Computed values

According to PBE, In1 N2 Y1 in P4/mmm, #123 (remark: doubtful) has an average DOS within approximately ±0.2 eV of the Fermi level of 0.025 states/eV per atom.

According to SevenNet-0+D3(BJ) (machine-learned potential), Mo1 S2 Se2 W1 in P-6m2, #187 has a shear modulus (VRH average) of 22.36 GPa, an E_Hill of 59.56 GPa, an elastic stiffness constant C11 of 164.2 GPa, an elastic stiffness constant C12 of 91.42 GPa, an elastic stiffness constant C13 of 20.49 GPa and an elastic stiffness constant C33 of 54.10 GPa.

According to SCAN, a neutral Zr-site vacancy (VZr) in ZrNCl (zirconium nitride chloride) in R-3m, #166 (24-atom supercell, elemental reference states) (remark: doubtful: it includes the strain energy of another functional's geometry) has a ΔEf of 12.41 eV.

According to PET-OMAD-S (machine-learned potential), the (111) face of cubic diamond (carbon) (H-terminated 10.3 Å slab) has a surface formation energy with respect to the bulk and H2 molecules of -0.910 J m⁻².

According to r2SCAN, B2 Ta3 (100) in P4/mbm, #127 (12.4 Å thick film) has an average DOS within approximately ±0.2 eV of the Fermi level of 0.434 states/eV per atom.

According to PET-OMAD-S (machine-learned potential), a neutral N-site vacancy (VN) (next to 2 In, 1 Sc and 3 Y) in In1 N4 Sc1 Y2 in I-4m2, #119 (32-atom supercell, elemental reference states) has a ΔEf of 2.16 eV.

At the PBE level, Cl4 Cs1 K3 in Pm-3m, #221 shows a conduction-band effective mass of 0.46 mₑ.

According to HSE06, a 2D slab of HfTe2 (hafnium ditelluride) has an ionisation energy of 4.97 eV.

According to PET-MAD-S 1.6+D3(BJ) (machine-learned potential), Cd4 S5 Te1 Zn2 in C2, #5 has an average volume per atom of 24.3 Å^3/atom.

According to MACE-MPA-0+D3(BJ) (machine-learned potential), HfGeO4 (hafnium germanate) in Cmmm, #65 has a shear modulus (VRH average) of 105.4 GPa, an E_Hill of 269.4 GPa, an isotropic Poisson ratio (VRH) of 0.278, a longitudinal sound speed in the polycrystalline material of 6.582 km/s, a transverse sound velocity vt of the polycrystalline aggregate of 3.649 km/s and a θD from the mean sound velocity of 543.8 K.

According to PBE, rock salt lead selenide (001) in Fm-3m, #225 (9.1 Å thick film) has a theoretical band gap Eg of 0.74 eV. In experiments on bulk PbSe (halite, Fm-3m), the band gap is 0.27 eV.

At the HSEsol level, a substitutional Cl impurity at the S site (ClS) in Hf1 S2 Se2 Zr1 in P-3m1, #164 (substituted fraction x = 1/8) shows a theoretical maximum gap around the Fermi energy of 0.364 eV and a theoretical HOMO-LUMO gap of 0.000 eV.